Relaxed structures from a DFT study of these cases:
- a 2-atom Sn cluster on Pt(111)
- a single Sn adatom on Pt(111)
- a 3-atom Sn cluster on Pt(111)
- a 4-atom Sn cluster on Pt(111)
- a 5-atom Sn cluster on Pt(111)
- a 6-atom Sn cluster on Pt(111)

They can include metastable forms and reference structures, such as a clean host or a free molecule. Learned potentials proposed many of the starting structures, and made any amorphous part.

A slab (Pt64Sn5), relaxed in r2SCAN+rVV10 with the first 32 atoms held:
69
Lattice="11.1036 0 0 5.5518 9.616 0 0 0 25.3" pbc="T T F"
Pt 1.388 0.801 2
Pt 4.164 0.801 2
Pt 6.94 0.801 2
Pt 9.716 0.801 2
Pt 2.776 3.205 2
Pt 5.552 3.205 2
Pt 8.328 3.205 2
Pt 11.104 3.205 2
Pt 4.164 5.609 2
Pt 6.94 5.609 2
Pt 9.716 5.609 2
Pt 12.492 5.609 2
Pt 5.552 8.013 2
Pt 8.328 8.013 2
Pt 11.104 8.013 2
Pt 13.879 8.013 2
Pt 2.776 1.603 4.266
Pt 5.552 1.603 4.266
Pt 8.328 1.603 4.266
Pt 11.104 1.603 4.266
Pt 4.164 4.007 4.266
Pt 6.94 4.007 4.266
Pt 9.716 4.007 4.266
Pt 12.492 4.007 4.266
Pt 5.552 6.411 4.266
Pt 8.328 6.411 4.266
Pt 11.104 6.411 4.266
Pt 13.879 6.411 4.266
Pt 6.94 8.815 4.266
Pt 9.716 8.815 4.266
Pt 12.492 8.815 4.266
Pt 15.267 8.815 4.266
Pt 11.102 0.012 6.512
Pt 4.149 2.404 6.498
Pt 6.953 2.405 6.498
Pt 9.731 2.43 6.541
Pt 12.474 2.431 6.541
Pt 5.551 4.814 6.503
Pt 8.337 4.815 6.535
Pt 13.868 4.815 6.534
Pt 6.946 7.215 6.509
Pt 15.258 7.214 6.509
Pt 8.32 9.612 6.513
Pt 11.102 9.598 6.524
Pt 13.885 9.611 6.514
Pt 11.102 4.826 6.596
Pt 9.725 7.207 6.561
Pt 12.479 7.207 6.561
Pt 1.378 0.807 8.811
Pt 4.17 0.813 8.799
Pt 6.925 0.813 8.8
Pt 9.717 0.806 8.811
Pt 2.863 3.167 8.825
Pt 5.549 3.198 8.792
Pt 8.235 3.167 8.825
Pt 4.197 5.614 8.804
Pt 6.901 5.615 8.804
Pt 5.548 8.023 8.798
Pt 8.242 8.064 8.818
Pt 13.958 8.063 8.819
Pt 11.1 3.145 8.948
Pt 9.69 5.61 8.913
Pt 12.511 5.608 8.912
Pt 11.1 8.068 8.928
Sn 9.453 3.866 10.975
Sn 12.745 3.861 10.975
Sn 9.454 7.363 10.97
Sn 12.746 7.36 10.969
Sn 11.103 5.615 12.89

A slab (Pt64Sn5), relaxed in r2SCAN+rVV10 with the first 32 atoms held:
69
Lattice="11.1036 0 0 5.5518 9.616 0 0 0 25.3" pbc="T T F"
Pt 1.388 0.801 2
Pt 4.164 0.801 2
Pt 6.94 0.801 2
Pt 9.716 0.801 2
Pt 2.776 3.205 2
Pt 5.552 3.205 2
Pt 8.328 3.205 2
Pt 11.104 3.205 2
Pt 4.164 5.609 2
Pt 6.94 5.609 2
Pt 9.716 5.609 2
Pt 12.492 5.609 2
Pt 5.552 8.013 2
Pt 8.328 8.013 2
Pt 11.104 8.013 2
Pt 13.879 8.013 2
Pt 2.776 1.603 4.266
Pt 5.552 1.603 4.266
Pt 8.328 1.603 4.266
Pt 11.104 1.603 4.266
Pt 4.164 4.007 4.266
Pt 6.94 4.007 4.266
Pt 9.716 4.007 4.266
Pt 12.492 4.007 4.266
Pt 5.552 6.411 4.266
Pt 8.328 6.411 4.266
Pt 11.104 6.411 4.266
Pt 13.879 6.411 4.266
Pt 6.94 8.815 4.266
Pt 9.716 8.815 4.266
Pt 12.492 8.815 4.266
Pt 15.267 8.815 4.266
Pt 0.003 0.004 6.543
Pt 2.779 0.01 6.503
Pt 5.554 0.004 6.534
Pt 8.334 0.017 6.516
Pt 4.179 2.414 6.543
Pt 9.712 2.409 6.546
Pt 12.492 2.41 6.509
Pt 2.784 4.819 6.508
Pt 11.087 4.811 6.539
Pt 4.176 7.218 6.523
Pt 9.712 7.203 6.544
Pt 12.492 7.22 6.503
Pt 6.939 2.416 6.551
Pt 5.569 4.812 6.556
Pt 8.323 4.818 6.582
Pt 6.941 7.213 6.559
Pt 2.763 3.231 8.799
Pt 11.168 3.2 8.841
Pt 4.101 5.645 8.832
Pt 12.503 5.631 8.802
Pt 11.128 8.002 8.824
Pt 13.861 8.021 8.792
Pt 8.343 8.084 8.821
Pt 1.434 0.841 8.857
Pt 4.14 0.795 8.853
Pt 6.976 0.768 8.854
Pt 9.686 0.802 8.878
Pt 5.548 3.193 8.919
Pt 8.32 3.189 8.868
Pt 6.941 5.627 8.935
Pt 9.766 5.619 8.948
Pt 5.526 8.002 8.875
Sn 0.035 0.028 10.94
Sn 5.564 1.382 10.966
Sn 9.793 3.727 10.977
Sn 5.339 4.903 10.994
Sn 8.369 6.693 11.001

A slab (Pt64Sn5), relaxed in RPBE with the first 32 atoms held:
69
Lattice="11.2939 0 0 5.6469 9.7808 0 0 0 25.7336" pbc="T T F"
Pt 1.412 0.815 2.034
Pt 4.235 0.815 2.034
Pt 7.059 0.815 2.034
Pt 9.883 0.815 2.034
Pt 2.824 3.26 2.034
Pt 5.647 3.26 2.034
Pt 8.471 3.26 2.034
Pt 11.294 3.26 2.034
Pt 4.235 5.705 2.034
Pt 7.059 5.705 2.034
Pt 9.883 5.705 2.034
Pt 12.706 5.705 2.034
Pt 5.647 8.15 2.034
Pt 8.471 8.15 2.034
Pt 11.294 8.15 2.034
Pt 14.117 8.15 2.034
Pt 2.824 1.631 4.339
Pt 5.647 1.631 4.339
Pt 8.471 1.631 4.339
Pt 11.294 1.631 4.339
Pt 4.235 4.076 4.339
Pt 7.059 4.076 4.339
Pt 9.883 4.076 4.339
Pt 12.706 4.076 4.339
Pt 5.647 6.521 4.339
Pt 8.471 6.521 4.339
Pt 11.294 6.521 4.339
Pt 14.117 6.521 4.339
Pt 7.059 8.966 4.339
Pt 9.883 8.966 4.339
Pt 12.706 8.966 4.339
Pt 15.529 8.966 4.339
Pt 8.46 0.009 6.621
Pt 7.057 2.445 6.634
Pt 9.876 2.453 6.628
Pt 5.653 4.895 6.627
Pt 14.105 4.89 6.602
Pt 15.526 7.348 6.606
Pt 0.015 0.009 6.654
Pt 2.826 0.004 6.693
Pt 1.407 2.433 6.656
Pt 4.232 2.44 6.655
Pt 8.471 4.904 6.661
Pt 11.278 4.895 6.664
Pt 7.066 7.343 6.654
Pt 9.881 7.335 6.678
Pt 12.684 7.341 6.653
Pt 11.272 9.777 6.667
Pt 4.21 5.719 8.936
Pt 14.124 8.159 8.948
Pt 7.1 0.835 8.981
Pt 9.868 0.815 8.958
Pt 8.472 3.213 8.995
Pt 11.28 3.237 8.968
Pt 2.826 3.337 8.974
Pt 5.648 3.29 8.965
Pt 6.986 5.725 9.013
Pt 12.747 5.69 8.991
Pt 5.566 8.13 8.988
Pt 8.47 8.144 9.025
Pt 1.357 0.816 9.102
Pt 4.224 0.85 9.08
Pt 9.855 5.685 9.083
Pt 11.29 8.146 9.08
Sn 5.828 0.131 11.184
Sn 2.764 1.93 11.187
Sn 8.236 4.738 11.15
Sn 11.448 6.371 11.187
Sn 6.942 8.676 11.164

A slab (Pt64Sn5), relaxed in PBEsol with the first 32 atoms held:
69
Lattice="11.0829 0 0 5.5415 9.5981 0 0 0 25.2529" pbc="T T F"
Pt 1.386 0.799 1.996
Pt 4.156 0.799 1.996
Pt 6.927 0.799 1.996
Pt 9.698 0.799 1.996
Pt 2.771 3.199 1.996
Pt 5.542 3.199 1.996
Pt 8.312 3.199 1.996
Pt 11.083 3.199 1.996
Pt 4.156 5.599 1.996
Pt 6.927 5.599 1.996
Pt 9.698 5.599 1.996
Pt 12.469 5.599 1.996
Pt 5.542 7.998 1.996
Pt 8.312 7.998 1.996
Pt 11.083 7.998 1.996
Pt 13.853 7.998 1.996
Pt 2.771 1.6 4.258
Pt 5.542 1.6 4.258
Pt 8.312 1.6 4.258
Pt 11.083 1.6 4.258
Pt 4.156 4 4.258
Pt 6.927 4 4.258
Pt 9.698 4 4.258
Pt 12.469 4 4.258
Pt 5.542 6.399 4.258
Pt 8.312 6.399 4.258
Pt 11.083 6.399 4.258
Pt 13.853 6.399 4.258
Pt 6.927 8.799 4.258
Pt 9.698 8.799 4.258
Pt 12.469 8.799 4.258
Pt 15.239 8.799 4.258
Pt 0.009 0.009 6.524
Pt 5.533 0.003 6.524
Pt 8.308 0.009 6.499
Pt 1.383 2.392 6.528
Pt 4.155 2.404 6.525
Pt 6.926 2.402 6.511
Pt 9.693 2.408 6.507
Pt 5.544 4.803 6.504
Pt 8.309 4.807 6.526
Pt 11.077 4.8 6.53
Pt 13.847 4.8 6.484
Pt 6.929 7.204 6.523
Pt 9.7 7.198 6.529
Pt 12.46 7.2 6.522
Pt 15.237 7.208 6.486
Pt 2.771 0.007 6.551
Pt 6.975 0.825 8.81
Pt 9.688 0.804 8.787
Pt 5.547 3.229 8.797
Pt 8.316 3.161 8.822
Pt 11.074 3.183 8.797
Pt 2.774 3.272 8.808
Pt 4.135 5.613 8.769
Pt 6.86 5.623 8.832
Pt 12.514 5.586 8.824
Pt 5.469 7.986 8.813
Pt 8.324 7.994 8.821
Pt 13.864 8.01 8.778
Pt 1.335 0.805 8.901
Pt 4.152 0.832 8.855
Pt 9.687 5.585 8.853
Pt 11.091 7.998 8.857
Sn 8.142 4.703 10.934
Sn 6.855 8.511 10.948
Sn 5.687 0.106 10.964
Sn 2.753 1.845 10.972
Sn 11.194 6.289 10.968

A slab (Pt64Sn5), relaxed in RPBE with the first 32 atoms held:
69
Lattice="11.2939 0 0 5.6469 9.7808 0 0 0 25.7336" pbc="T T F"
Pt 1.412 0.815 2.034
Pt 4.235 0.815 2.034
Pt 7.059 0.815 2.034
Pt 9.883 0.815 2.034
Pt 2.824 3.26 2.034
Pt 5.647 3.26 2.034
Pt 8.471 3.26 2.034
Pt 11.294 3.26 2.034
Pt 4.235 5.705 2.034
Pt 7.059 5.705 2.034
Pt 9.883 5.705 2.034
Pt 12.706 5.705 2.034
Pt 5.647 8.15 2.034
Pt 8.471 8.15 2.034
Pt 11.294 8.15 2.034
Pt 14.117 8.15 2.034
Pt 2.824 1.631 4.339
Pt 5.647 1.631 4.339
Pt 8.471 1.631 4.339
Pt 11.294 1.631 4.339
Pt 4.235 4.076 4.339
Pt 7.059 4.076 4.339
Pt 9.883 4.076 4.339
Pt 12.706 4.076 4.339
Pt 5.647 6.521 4.339
Pt 8.471 6.521 4.339
Pt 11.294 6.521 4.339
Pt 14.117 6.521 4.339
Pt 7.059 8.966 4.339
Pt 9.883 8.966 4.339
Pt 12.706 8.966 4.339
Pt 15.529 8.966 4.339
Pt 2.817 0.012 6.61
Pt 5.648 0.022 6.602
Pt 8.474 0.003 6.644
Pt 11.292 0.013 6.617
Pt 4.223 2.464 6.643
Pt 5.634 4.895 6.631
Pt 8.477 4.861 6.646
Pt 7.057 7.327 6.605
Pt 9.888 7.322 6.6
Pt 12.708 7.338 6.62
Pt 15.514 7.33 6.626
Pt 9.884 2.444 6.683
Pt 7.084 2.456 6.662
Pt 12.704 2.46 6.661
Pt 11.292 4.876 6.656
Pt 14.107 4.88 6.662
Pt 4.241 0.813 8.942
Pt 5.657 3.265 8.949
Pt 7.064 5.716 8.95
Pt 5.653 8.132 8.927
Pt 8.476 8.147 8.925
Pt 11.269 8.19 8.923
Pt 1.416 0.699 8.955
Pt 6.994 0.789 9
Pt 9.906 0.756 9.018
Pt 11.311 3.253 9.035
Pt 4.317 5.747 8.999
Pt 9.847 5.805 8.975
Pt 12.641 5.77 8.975
Pt 14.106 8.147 8.984
Pt 2.88 3.282 9.09
Pt 8.439 3.266 9.137
Sn 1.47 2.134 11.109
Sn 14.123 5.258 11.11
Sn 8.408 1.302 11.165
Sn 9.988 4.374 11.158
Sn 12.235 4.123 13.254

A slab (Pt64Sn5), relaxed in PBEsol with the first 32 atoms held:
69
Lattice="11.0829 0 0 5.5415 9.5981 0 0 0 25.2529" pbc="T T F"
Pt 1.386 0.799 1.996
Pt 4.156 0.799 1.996
Pt 6.927 0.799 1.996
Pt 9.698 0.799 1.996
Pt 2.771 3.199 1.996
Pt 5.542 3.199 1.996
Pt 8.312 3.199 1.996
Pt 11.083 3.199 1.996
Pt 4.156 5.599 1.996
Pt 6.927 5.599 1.996
Pt 9.698 5.599 1.996
Pt 12.469 5.599 1.996
Pt 5.542 7.998 1.996
Pt 8.312 7.998 1.996
Pt 11.083 7.998 1.996
Pt 13.853 7.998 1.996
Pt 2.771 1.6 4.258
Pt 5.542 1.6 4.258
Pt 8.312 1.6 4.258
Pt 11.083 1.6 4.258
Pt 4.156 4 4.258
Pt 6.927 4 4.258
Pt 9.698 4 4.258
Pt 12.469 4 4.258
Pt 5.542 6.399 4.258
Pt 8.312 6.399 4.258
Pt 11.083 6.399 4.258
Pt 13.853 6.399 4.258
Pt 6.927 8.799 4.258
Pt 9.698 8.799 4.258
Pt 12.469 8.799 4.258
Pt 15.239 8.799 4.258
Pt 2.768 0.007 6.49
Pt 5.541 0.018 6.486
Pt 8.311 -0.001 6.523
Pt 11.082 0.004 6.491
Pt 4.147 2.414 6.52
Pt 6.943 2.407 6.535
Pt 9.695 2.395 6.548
Pt 12.47 2.409 6.531
Pt 5.53 4.803 6.51
Pt 8.313 4.777 6.517
Pt 11.078 4.79 6.523
Pt 13.846 4.793 6.536
Pt 6.925 7.19 6.488
Pt 9.702 7.191 6.482
Pt 12.47 7.206 6.5
Pt 15.225 7.195 6.507
Pt 1.39 0.689 8.778
Pt 9.725 0.745 8.826
Pt 4.157 0.796 8.78
Pt 6.866 0.775 8.827
Pt 5.544 3.203 8.786
Pt 11.095 3.195 8.833
Pt 4.228 5.636 8.824
Pt 6.928 5.611 8.785
Pt 9.661 5.691 8.798
Pt 12.4 5.658 8.79
Pt 5.547 7.978 8.766
Pt 8.315 7.993 8.763
Pt 11.058 8.035 8.763
Pt 13.842 7.993 8.822
Pt 2.818 3.215 8.895
Pt 8.276 3.209 8.918
Sn 8.279 1.313 10.945
Sn 1.42 2.103 10.894
Sn 9.784 4.258 10.938
Sn 13.845 5.146 10.897
Sn 11.977 4.06 12.971

A slab (Pt64Sn6, net moment 5.7 μB), relaxed in r2SCAN+rVV10 with the first 32 atoms held:
70
Lattice="11.1036 0 0 5.5518 9.616 0 0 0 25.3" pbc="T T F"
Pt 1.388 0.801 2
Pt 4.164 0.801 2
Pt 6.94 0.801 2
Pt 9.716 0.801 2
Pt 2.776 3.205 2
Pt 5.552 3.205 2
Pt 8.328 3.205 2
Pt 11.104 3.205 2
Pt 4.164 5.609 2
Pt 6.94 5.609 2
Pt 9.716 5.609 2
Pt 12.492 5.609 2
Pt 5.552 8.013 2
Pt 8.328 8.013 2
Pt 11.104 8.013 2
Pt 13.879 8.013 2
Pt 2.776 1.603 4.266
Pt 5.552 1.603 4.266
Pt 8.328 1.603 4.266
Pt 11.104 1.603 4.266
Pt 4.164 4.007 4.266
Pt 6.94 4.007 4.266
Pt 9.716 4.007 4.266
Pt 12.492 4.007 4.266
Pt 5.552 6.411 4.266
Pt 8.328 6.411 4.266
Pt 11.104 6.411 4.266
Pt 13.879 6.411 4.266
Pt 6.94 8.815 4.266
Pt 9.716 8.815 4.266
Pt 12.492 8.815 4.266
Pt 15.267 8.815 4.266
Pt 5.546 0.016 6.524
Pt 8.361 0.025 6.524
Pt 6.941 2.411 6.499
Pt 9.745 2.408 6.546
Pt 2.786 4.796 6.524
Pt 5.558 4.806 6.499
Pt 8.345 4.818 6.51
Pt 11.115 4.808 6.542
Pt 4.201 7.23 6.523
Pt 6.957 7.237 6.546
Pt 9.721 7.223 6.542
Pt 12.516 7.227 6.479
Pt 0.024 0.014 6.582
Pt 2.775 0.004 6.586
Pt 1.391 2.402 6.586
Pt 4.137 2.389 6.555
Pt 6.95 0.811 8.803
Pt 5.538 3.198 8.808
Pt 8.258 3.227 8.786
Pt 6.924 5.54 8.786
Pt 4.177 5.615 8.803
Pt 9.722 5.614 8.831
Pt 12.532 5.703 8.8
Pt 11.204 8.002 8.8
Pt 13.905 8.029 8.808
Pt 4.244 0.798 8.931
Pt 9.667 0.814 8.908
Pt 11.106 3.234 8.917
Pt 2.812 3.278 8.931
Pt 5.537 7.966 8.908
Pt 8.353 8.002 8.918
Pt 1.405 0.812 8.955
Sn 9.442 2.703 11.002
Sn 12.383 4.404 11.009
Sn 7.06 6.827 11.001
Sn 10.005 8.525 11.008
Sn 16.554 9.558 11.05
Sn 2.891 1.671 11.061

A slab (Pt64Sn6), relaxed in r2SCAN+rVV10 with the first 32 atoms held:
70
Lattice="11.1036 0 0 5.5518 9.616 0 0 0 25.3" pbc="T T F"
Pt 1.388 0.801 2
Pt 4.164 0.801 2
Pt 6.94 0.801 2
Pt 9.716 0.801 2
Pt 2.776 3.205 2
Pt 5.552 3.205 2
Pt 8.328 3.205 2
Pt 11.104 3.205 2
Pt 4.164 5.609 2
Pt 6.94 5.609 2
Pt 9.716 5.609 2
Pt 12.492 5.609 2
Pt 5.552 8.013 2
Pt 8.328 8.013 2
Pt 11.104 8.013 2
Pt 13.879 8.013 2
Pt 2.776 1.603 4.266
Pt 5.552 1.603 4.266
Pt 8.328 1.603 4.266
Pt 11.104 1.603 4.266
Pt 4.164 4.007 4.266
Pt 6.94 4.007 4.266
Pt 9.716 4.007 4.266
Pt 12.492 4.007 4.266
Pt 5.552 6.411 4.266
Pt 8.328 6.411 4.266
Pt 11.104 6.411 4.266
Pt 13.879 6.411 4.266
Pt 6.94 8.815 4.266
Pt 9.716 8.815 4.266
Pt 12.492 8.815 4.266
Pt 15.267 8.815 4.266
Pt 2.808 0.019 6.523
Pt 8.303 0.006 6.534
Pt 11.103 0.01 6.488
Pt 9.694 2.407 6.538
Pt 12.492 2.41 6.512
Pt 5.544 4.784 6.534
Pt 8.319 4.789 6.538
Pt 11.095 4.803 6.542
Pt 13.863 4.804 6.533
Pt 6.948 7.207 6.488
Pt 9.721 7.21 6.512
Pt 12.48 7.199 6.533
Pt 15.257 7.206 6.499
Pt 5.559 0.015 6.572
Pt 4.18 2.404 6.572
Pt 6.925 2.396 6.583
Pt 9.781 0.716 8.795
Pt 1.381 0.768 8.792
Pt 11.101 3.144 8.841
Pt 2.705 3.227 8.827
Pt 4.139 5.64 8.81
Pt 9.661 5.639 8.841
Pt 6.897 5.71 8.795
Pt 11.087 7.942 8.827
Pt 5.547 8.011 8.787
Pt 8.294 8.025 8.791
Pt 13.893 7.977 8.81
Pt 8.35 3.219 8.884
Pt 12.512 5.622 8.904
Pt 4.113 0.773 8.952
Pt 6.943 0.769 8.958
Pt 5.525 3.225 8.958
Sn 8.619 1.442 10.946
Sn 6.945 4.34 10.946
Sn 11.018 4.759 10.913
Sn 3.891 2.548 11.019
Sn 11.092 9.309 11.018
Sn 9.016 3.604 12.9

A slab (Pt64Sn6), relaxed in RPBE with the first 32 atoms held:
70
Lattice="11.2939 0 0 5.6469 9.7808 0 0 0 25.7336" pbc="T T F"
Pt 1.412 0.815 2.034
Pt 4.235 0.815 2.034
Pt 7.059 0.815 2.034
Pt 9.883 0.815 2.034
Pt 2.824 3.26 2.034
Pt 5.647 3.26 2.034
Pt 8.471 3.26 2.034
Pt 11.294 3.26 2.034
Pt 4.235 5.705 2.034
Pt 7.059 5.705 2.034
Pt 9.883 5.705 2.034
Pt 12.706 5.705 2.034
Pt 5.647 8.15 2.034
Pt 8.471 8.15 2.034
Pt 11.294 8.15 2.034
Pt 14.117 8.15 2.034
Pt 2.824 1.631 4.339
Pt 5.647 1.631 4.339
Pt 8.471 1.631 4.339
Pt 11.294 1.631 4.339
Pt 4.235 4.076 4.339
Pt 7.059 4.076 4.339
Pt 9.883 4.076 4.339
Pt 12.706 4.076 4.339
Pt 5.647 6.521 4.339
Pt 8.471 6.521 4.339
Pt 11.294 6.521 4.339
Pt 14.117 6.521 4.339
Pt 7.059 8.966 4.339
Pt 9.883 8.966 4.339
Pt 12.706 8.966 4.339
Pt 15.529 8.966 4.339
Pt 5.631 0.009 6.63
Pt 8.498 0.022 6.632
Pt 7.053 2.449 6.607
Pt 2.823 4.873 6.63
Pt 5.646 4.885 6.607
Pt 8.479 4.896 6.62
Pt 4.267 7.349 6.632
Pt 12.721 7.345 6.584
Pt 0.015 0.009 6.693
Pt 4.197 2.424 6.662
Pt 9.905 2.447 6.657
Pt 12.697 2.437 6.699
Pt 11.295 4.885 6.65
Pt 9.877 7.34 6.65
Pt 7.071 7.355 6.657
Pt 8.458 9.779 6.699
Pt 7.057 0.818 8.939
Pt 5.618 3.244 8.943
Pt 8.388 3.278 8.937
Pt 7.032 5.626 8.937
Pt 4.237 5.704 8.939
Pt 12.733 5.794 8.945
Pt 11.384 8.131 8.945
Pt 14.131 8.159 8.938
Pt 9.875 5.702 8.98
Pt 1.417 0.819 9.116
Pt 4.304 0.802 9.085
Pt 9.819 0.823 9.064
Pt 2.846 3.327 9.085
Pt 11.285 3.282 9.079
Pt 5.621 8.094 9.064
Pt 8.484 8.133 9.079
Sn 9.581 2.743 11.197
Sn 12.586 4.488 11.2
Sn 7.165 6.927 11.197
Sn 10.179 8.658 11.2
Sn 16.822 9.713 11.248
Sn 2.935 1.695 11.256

A slab (Pt64Sn6), relaxed in PBEsol with the first 32 atoms held:
70
Lattice="11.0829 0 0 5.5415 9.5981 0 0 0 25.2529" pbc="T T F"
Pt 1.386 0.799 1.996
Pt 4.156 0.799 1.996
Pt 6.927 0.799 1.996
Pt 9.698 0.799 1.996
Pt 2.771 3.199 1.996
Pt 5.542 3.199 1.996
Pt 8.312 3.199 1.996
Pt 11.083 3.199 1.996
Pt 4.156 5.599 1.996
Pt 6.927 5.599 1.996
Pt 9.698 5.599 1.996
Pt 12.469 5.599 1.996
Pt 5.542 7.998 1.996
Pt 8.312 7.998 1.996
Pt 11.083 7.998 1.996
Pt 13.853 7.998 1.996
Pt 2.771 1.6 4.258
Pt 5.542 1.6 4.258
Pt 8.312 1.6 4.258
Pt 11.083 1.6 4.258
Pt 4.156 4 4.258
Pt 6.927 4 4.258
Pt 9.698 4 4.258
Pt 12.469 4 4.258
Pt 5.542 6.399 4.258
Pt 8.312 6.399 4.258
Pt 11.083 6.399 4.258
Pt 13.853 6.399 4.258
Pt 6.927 8.799 4.258
Pt 9.698 8.799 4.258
Pt 12.469 8.799 4.258
Pt 15.239 8.799 4.258
Pt 5.53 0.006 6.508
Pt 8.328 0.015 6.511
Pt 4.127 2.383 6.533
Pt 6.919 2.402 6.492
Pt 9.707 2.4 6.526
Pt 2.77 4.787 6.508
Pt 5.539 4.792 6.492
Pt 8.317 4.803 6.505
Pt 11.08 4.799 6.525
Pt 4.177 7.206 6.511
Pt 6.931 7.207 6.526
Pt 9.695 7.197 6.525
Pt 12.48 7.206 6.47
Pt 0.004 0.003 6.553
Pt 12.461 2.395 6.553
Pt 8.304 9.595 6.553
Pt 6.922 0.801 8.781
Pt 5.514 3.184 8.786
Pt 8.233 3.214 8.776
Pt 6.899 5.524 8.776
Pt 4.154 5.595 8.781
Pt 9.687 5.593 8.828
Pt 12.489 5.677 8.78
Pt 11.161 7.978 8.78
Pt 13.861 8.004 8.781
Pt 1.385 0.801 8.885
Pt 4.215 0.79 8.887
Pt 9.636 0.801 8.874
Pt 11.073 3.212 8.856
Pt 2.791 3.256 8.887
Pt 5.511 7.946 8.874
Pt 8.317 7.985 8.857
Sn 2.838 1.64 11.031
Sn 9.453 2.688 10.987
Sn 12.323 4.353 10.986
Sn 7.054 6.844 10.987
Sn 9.93 8.497 10.986
Sn 16.543 9.552 11.027

A slab (Pt64Sn6), relaxed in RPBE with the first 32 atoms held:
70
Lattice="11.2939 0 0 5.6469 9.7808 0 0 0 25.7336" pbc="T T F"
Pt 1.412 0.815 2.034
Pt 4.235 0.815 2.034
Pt 7.059 0.815 2.034
Pt 9.883 0.815 2.034
Pt 2.824 3.26 2.034
Pt 5.647 3.26 2.034
Pt 8.471 3.26 2.034
Pt 11.294 3.26 2.034
Pt 4.235 5.705 2.034
Pt 7.059 5.705 2.034
Pt 9.883 5.705 2.034
Pt 12.706 5.705 2.034
Pt 5.647 8.15 2.034
Pt 8.471 8.15 2.034
Pt 11.294 8.15 2.034
Pt 14.117 8.15 2.034
Pt 2.824 1.631 4.339
Pt 5.647 1.631 4.339
Pt 8.471 1.631 4.339
Pt 11.294 1.631 4.339
Pt 4.235 4.076 4.339
Pt 7.059 4.076 4.339
Pt 9.883 4.076 4.339
Pt 12.706 4.076 4.339
Pt 5.647 6.521 4.339
Pt 8.471 6.521 4.339
Pt 11.294 6.521 4.339
Pt 14.117 6.521 4.339
Pt 7.059 8.966 4.339
Pt 9.883 8.966 4.339
Pt 12.706 8.966 4.339
Pt 15.529 8.966 4.339
Pt 2.858 0.02 6.632
Pt 8.448 0.006 6.642
Pt 11.292 0.01 6.597
Pt 9.86 2.447 6.649
Pt 1.416 2.451 6.62
Pt 5.64 4.869 6.642
Pt 8.461 4.871 6.65
Pt 11.282 4.884 6.648
Pt 14.097 4.887 6.639
Pt 7.066 7.33 6.597
Pt 9.888 7.337 6.62
Pt 12.692 7.322 6.639
Pt 15.518 7.33 6.604
Pt 5.661 0.016 6.683
Pt 4.255 2.45 6.683
Pt 7.046 2.438 6.7
Pt 9.95 0.726 8.949
Pt 1.409 0.78 8.931
Pt 4.202 5.736 8.948
Pt 7.015 5.81 8.949
Pt 5.639 8.146 8.926
Pt 14.126 8.108 8.949
Pt 8.439 8.167 8.931
Pt 11.294 3.191 8.986
Pt 2.755 3.286 8.977
Pt 8.496 3.276 9.046
Pt 9.822 5.741 8.986
Pt 11.281 8.079 8.977
Pt 4.189 0.789 9.105
Pt 7.064 0.778 9.119
Pt 5.617 3.284 9.119
Pt 12.717 5.713 9.055
Sn 8.775 1.465 11.145
Sn 7.067 4.422 11.145
Sn 11.181 4.826 11.1
Sn 3.948 2.589 11.214
Sn 11.275 9.461 11.214
Sn 9.163 3.661 13.162

A slab (Pt64Sn6), relaxed in PBEsol with the first 32 atoms held:
70
Lattice="11.0829 0 0 5.5415 9.5981 0 0 0 25.2529" pbc="T T F"
Pt 1.386 0.799 1.996
Pt 4.156 0.799 1.996
Pt 6.927 0.799 1.996
Pt 9.698 0.799 1.996
Pt 2.771 3.199 1.996
Pt 5.542 3.199 1.996
Pt 8.312 3.199 1.996
Pt 11.083 3.199 1.996
Pt 4.156 5.599 1.996
Pt 6.927 5.599 1.996
Pt 9.698 5.599 1.996
Pt 12.469 5.599 1.996
Pt 5.542 7.998 1.996
Pt 8.312 7.998 1.996
Pt 11.083 7.998 1.996
Pt 13.853 7.998 1.996
Pt 2.771 1.6 4.258
Pt 5.542 1.6 4.258
Pt 8.312 1.6 4.258
Pt 11.083 1.6 4.258
Pt 4.156 4 4.258
Pt 6.927 4 4.258
Pt 9.698 4 4.258
Pt 12.469 4 4.258
Pt 5.542 6.399 4.258
Pt 8.312 6.399 4.258
Pt 11.083 6.399 4.258
Pt 13.853 6.399 4.258
Pt 6.927 8.799 4.258
Pt 9.698 8.799 4.258
Pt 12.469 8.799 4.258
Pt 15.239 8.799 4.258
Pt 2.793 0.013 6.508
Pt 5.55 0.008 6.541
Pt 8.301 -0.001 6.514
Pt 11.085 0.006 6.48
Pt 1.389 2.405 6.499
Pt 4.167 2.404 6.541
Pt 9.683 2.401 6.525
Pt 5.534 4.791 6.514
Pt 8.306 4.787 6.525
Pt 11.077 4.796 6.528
Pt 13.837 4.8 6.521
Pt 6.933 7.198 6.48
Pt 9.703 7.2 6.499
Pt 12.46 7.185 6.521
Pt 15.231 7.194 6.493
Pt 6.92 2.397 6.552
Pt 9.765 0.722 8.782
Pt 1.386 0.77 8.773
Pt 11.088 3.135 8.809
Pt 2.709 3.225 8.808
Pt 4.133 5.627 8.794
Pt 9.644 5.636 8.809
Pt 6.892 5.698 8.781
Pt 11.073 7.933 8.808
Pt 5.537 7.997 8.769
Pt 8.286 8.015 8.773
Pt 13.865 7.965 8.794
Pt 4.115 0.777 8.893
Pt 6.934 0.776 8.873
Pt 5.523 3.219 8.873
Pt 8.347 3.22 8.866
Pt 12.485 5.61 8.884
Sn 8.55 1.409 10.932
Sn 6.88 4.302 10.931
Sn 10.973 4.737 10.891
Sn 3.945 2.545 10.991
Sn 11.102 9.343 10.991
Sn 8.982 3.587 12.851
